Simulation summary

[one-shot HSE06 on r2SCAN+rVV10 orbitals and geometries] vacuum-separated HfO2 (110) slab containing 10 cation layers and constructed from the monoclinic structure (space group P21/c), zero adsorbate coverage (remark: not checked against measurements; the k-mesh can miss a band edge): average ionization potential of the two surfaces = 6.83 eV, electron affinity averaged over both surfaces = 1.51 eV, calculated VBM–CBM gap (counting any surface states) = 5.32 eV
[r2SCAN+rVV10] a free-standing (011) film of 10 cation layers cut from monoclinic (P21/c) ZrO2, bare (remark: the same calculation in HSE06 missed its lab check; the k-mesh can miss a band edge): ionisation potential from the bulk valence band maximum averaged over the two faces = 6.28 eV
[one-shot HSE06 on r2SCAN+rVV10 orbitals and geometries] unsupported 6-cation-layer (001) slab cleaved from ferroelectric o-Hf0.5Zr0.5O2 (Pca21), polar axis c, Hf and Zr in alternate planes, 1×2 cell, with 2 × (OH⁻ added on the positive face and H⁺ added on the negative face), doped with 2 N for O and 1 O vacancy per 53 Å² cell, dopants in the middle layers (remark: not checked against measurements; includes the doped film's leaving its phase; sensitive to the arrangement of H; the k-mesh can miss a band edge): ionization energy I at the face with positive polarization charge = 6.34 eV, ionisation potential at the negatively polarised face = 7.21 eV, electron affinity E_vac − EC on the side with positive bound polarization charge = 2.21 eV, EA of the negatively polarized surface = 3.08 eV, calculated VBM–CBM gap (counting any surface states) = 4.13 eV